Simulation summary

crystal, case, theory, remark, "solution energy per aluminum atom, corundum and HF in, monoclinic HfO2 and H2O out [eV per Al]", "vacuum-level step change ΔΔE_vac (doped minus undoped, dopant side minus opposite side) [eV]"
a free-standing (001) film of 6 cation layers cut from monoclinic (P21/c) HfO2, "2×1 cell, bare, doped with 1 Al for Hf and 1 F for O per 53 Å² cell, dopants in the second cation layer", LDA on r²SCAN+rVV10 geometries, not checked against measurements, 0.011, 0.02